According to rigid-ion Morse (force field), Li₈GeO₆ (space group R3̄, No. 148) has a Hill shear modulus of 41.32 GPa, a Hill Young's modulus E_H of 113.1 GPa, an elastic stiffness coefficient c11 of 187.8 GPa, an elastic stiffness coefficient c12 of 130.0 GPa, an elastic stiffness coefficient c13 of 96.94 GPa and an elastic stiffness coefficient c33 of 272.2 GPa.

At the PET-OMAD-S (machine-learned potential) level, SnPbZrTiO₆ (space group Imm2, No. 44) (-1.2% biaxial strain parallel to (001)) shows a strain energy E_s of 2.153 meV/atom and a mean in-plane normal stress in the tension-positive convention of -1.962 GPa.